Formula & Space group & Method & Formation energy [eV per atom] \\
\hline
Ba3CeRu2O9 & P63/mmc & r2SCAN meta-GGA & -2.52 \\
Rb₂TaOF₅ & #107 & r2SCAN meta-GGA & -3.30 \\